Task: estimate the LAK on r2SCAN geometries result for a Ga atom (bonded to 4 O at 1.80 to 1.89 Å) in amorphous In-Ga-Zn-O (In:Ga:Zn = 2:2:1) (defect-free, quenched sample 3) (remark: such values missed their lab check; a learned potential made the glass).
Answer: C_Q (e²qQ/h) of ⁷¹Ga 19.8 MHz

Task: estimate the HSE06 on r2SCAN geometries result for a Ga atom (bonded to 4 O; 3.32 Å from the defect) at an O vacancy (charge 0; the missing O was bonded to 1 In, 1 Ga and 2 Zn; nearest metals Zn at 1.5 Å, Ga at 2.0 Å, Zn at 2.3 Å, In at 2.9 Å and Ga at 3.3 Å) in amorphous InGaZnO4 (remark: such values missed their lab check; a learned potential made the glass).
Answer: C_Q (e²qQ/h) of ⁷¹Ga -25.2 MHz

Q: What does r²SCAN give for a Ga atom (bonded to 5 O; to 4 O without the defect; 3.63 Å from the defect) at an O vacancy (charge +2; the missing O was bonded to 3 Ga; nearest metals Ga at 2.4 Å, Ga at 2.5 Å, Ga at 2.6 Å, Ga at 3.5 Å and Ga at 3.5 Å) in Ga2O3 in the amorphous state (remark: such values missed their lab check; a learned potential made the glass; includes a lasting rearrangement of the glass)?
A: The C_Q (e²qQ/h) of ⁷¹Ga is -14.2 MHz and the quadrupole asymmetry parameter η is 0.26.

Task: estimate the HSE06 on r2SCAN geometries result for a Ga atom (bonded to 4 O; 3.38 Å from the defect) at interstitial H (charge -1; as a hydroxyl; nearest metals Ga at 2.4 Å, In at 2.7 Å, In at 2.8 Å, Zn at 3.0 Å and In at 3.0 Å) in amorphous In-Ga-Zn-O (In:Ga:Zn = 1:1:2) (remark: such values missed their lab check; a learned potential made the glass; it may ionize in a larger cell; metals trap two of the electrons, and in HSE06 such forms are almost never as stable as charge +1; includes a lasting rearrangement of the glass).
Answer: C_Q (e²qQ/h) of ⁷¹Ga 12.1 MHz

Task: estimate the LAK on r2SCAN geometries result for a Ga atom (bonded to 5 O; to 4 O without the defect; 3.81 Å from the defect) at an O vacancy holding two H (charge 0; as two H on metals; the missing O was bonded to 2 In and 1 Ga; nearest metals Ga at 1.8 Å, In at 2.1 Å, Zn at 3.0 Å, In at 3.2 Å and Zn at 3.4 Å) in amorphous In-Ga-Zn oxide (In:Ga:Zn = 5:1:6) (remark: such values missed their lab check; a learned potential made the glass; includes a lasting rearrangement of the glass; the sign means little, as η is near 1).
Answer: C_Q (e²qQ/h) of ⁷¹Ga -6.7 MHz

Q: What does r²SCAN give for a Ga atom (bonded to 4 O; 3.77 Å from the defect) at interstitial H (charge +1; as a hydroxyl; nearest metals Zn at 2.3 Å, Zn at 2.4 Å, Zn at 2.5 Å, Zn at 2.8 Å and Zn at 3.2 Å) in a-Ga-Zn-O (cation ratio Ga:Zn = 1:1) (remark: such values missed their lab check; a learned potential made the glass)?
A: The C_Q (e²qQ/h) of ⁷¹Ga is 17.1 MHz and the quadrupole asymmetry parameter η is 0.73.

Task: estimate the r²SCAN result for a Ga atom (bonded to 4 O; 3.46 Å from the defect) at an O vacancy (charge +2; the missing O was bonded to 2 In and 1 Zn; nearest metals In at 2.2 Å, Zn at 2.4 Å, In at 2.4 Å, In at 3.1 Å and Zn at 3.2 Å) in amorphous In-Ga-Zn oxide (In:Ga:Zn = 2:1:1) (remark: such values missed their lab check; a learned potential made the glass).
Answer: C_Q (e²qQ/h) of ⁷¹Ga 26.3 MHz and quadrupole asymmetry parameter η 0.20

Q: What does r²SCAN give for a Ga atom (bonded to 5 O; 3.67 Å from the defect) at interstitial H (charge +1; as a hydroxyl; nearest metals Ga at 2.5 Å, In at 2.5 Å, In at 2.5 Å, Zn at 2.7 Å and In at 3.3 Å) in amorphous In-Ga-Zn-O (In:Ga:Zn = 4:1:1) (remark: such values missed their lab check; a learned potential made the glass)?
A: The C_Q (e²qQ/h) of ⁷¹Ga is -13.9 MHz and the quadrupole asymmetry parameter η is 0.20.

Q: What does HSE06 on r2SCAN geometries give for a Ga atom (bonded to 5 O at 1.84 to 2.25 Å) in amorphous Ga-Zn oxide (Ga:Zn = 5:1) (defect-free, quenched sample 1) (remark: such values missed their lab check; a learned potential made the glass)?
A: The C_Q (e²qQ/h) of ⁷¹Ga is 17.4 MHz.

Q: What does LAK on r2SCAN geometries give for a Ga atom (bonded to 5 O; to 6 O without the defect; 2.17 Å from the defect) at an O vacancy holding one H (charge +1; as H on metal; the missing O was bonded to 3 Ga; nearest metals Ga at 1.8 Å, Ga at 2.0 Å, Ga at 2.2 Å, Ga at 3.1 Å and Zn at 3.1 Å) in amorphous In-Ga-Zn-O (In:Ga:Zn = 1:4:1) (remark: such values missed their lab check; a learned potential made the glass)?
A: The C_Q (e²qQ/h) of ⁷¹Ga is -21.4 MHz.

Task: estimate the r²SCAN result for a Ga atom (bonded to 4 O; 3.11 Å from the defect) at an O vacancy (charge 0; the missing O was bonded to 1 In, 1 Ga and 1 Zn; nearest metals Zn at 1.5 Å, Ga at 1.6 Å, In at 2.5 Å, Ga at 3.1 Å and Ga at 3.1 Å) in amorphous In-Ga-Zn-O (In:Ga:Zn = 1:3:2) (remark: such values missed their lab check; a learned potential made the glass).
Answer: C_Q (e²qQ/h) of ⁷¹Ga 16.4 MHz and quadrupole asymmetry parameter η 0.60

Task: estimate the HSE06 on r2SCAN geometries result for a Ga atom (bonded to 4 O; to 5 O without the defect; 3.23 Å from the defect) at an O vacancy (charge +2; the missing O was bonded to 4 In; nearest metals In at 2.0 Å, In at 2.2 Å, In at 2.3 Å, In at 3.0 Å and Ga at 3.2 Å) in a-In-Ga-O (cation ratio In:Ga = 3:1) (remark: such values missed their lab check; a learned potential made the glass).
Answer: C_Q (e²qQ/h) of ⁷¹Ga -15.2 MHz

Q: What does r²SCAN give for a Ga atom (bonded to 4 O; 3.08 Å from the defect) at an O vacancy holding one H (charge -1; as H on metal; the missing O was bonded to 1 In, 2 Ga and 1 Zn; nearest metals Ga at 1.6 Å, In at 1.8 Å, Ga at 2.1 Å, Zn at 2.6 Å and Zn at 3.6 Å) in amorphous In-Ga-Zn oxide (In:Ga:Zn = 1:2:1) (remark: such values missed their lab check; a learned potential made the glass; metals trap two of the electrons, and in HSE06 such forms are almost never as stable as charge +1)?
A: The C_Q (e²qQ/h) of ⁷¹Ga is 17.9 MHz and the quadrupole asymmetry parameter η is 0.74.

Q: What does r²SCAN give for a Ga atom (bonded to 5 O at 1.88 to 1.98 Å) in a-In-Ga-O (cation ratio In:Ga = 1:1) (defect-free, quenched sample 1) (remark: such values missed their lab check; a learned potential made the glass)?
A: The C_Q (e²qQ/h) of ⁷¹Ga is 7.6 MHz and the quadrupole asymmetry parameter η is 0.59.

Task: estimate the LAK on r2SCAN geometries result for a Ga atom (bonded to 4 O; 3.57 Å from the defect) at an O vacancy (charge +2; the missing O was bonded to 1 Ga and 2 Zn; nearest metals Zn at 2.0 Å, Ga at 2.1 Å, Zn at 2.3 Å, In at 3.5 Å and Ga at 3.6 Å) in amorphous In-Ga-Zn-O (In:Ga:Zn = 4:2:3) (remark: such values missed their lab check; a learned potential made the glass).
Answer: C_Q (e²qQ/h) of ⁷¹Ga 19.2 MHz